Within TASK, an O vacancy with 2 N in place of 2 O beside it near the interface of amorphous Al2O3 on β-Ga2O3(-201) (1.1 Å into the β-Ga2O3 from interface 1) (remark: one site in one model; a metastable level in HSE06; involves a charge at which two N have bonded as N2 or its anion; the defect moves or rebonds away from this site; includes a wider rearrangement of the stack; a broken-symmetry spin state; the same calculation in HSE06 missed its lab check) is found to have a (+3/+2) CTL referenced to the VBM of β-Ga2O3 of 0.24 eV.